TASK predicts that La(i)^{0} in Sr2LaNbN4 (Pmn21) (32-atom supercell) (remark: doubtful: the moment doesn't fit the electron count, so bands are partly filled on this k-mesh) has a net spin magnetization integrated over the cell of 0.890 μ_B and a maximum spin magnetic moment on a single atom of 0.158 μ_B.

PBEsol predicts that a neutral In-on-Sb antisite (site 1 of 6) in In3Ga4AsSb6 (Cm) (42-atom cell) (remark: doubtful) has a net spin magnetization integrated over the cell of 0.297 μ_B and a maximum spin magnetic moment on a single atom of 0.031 μ_B.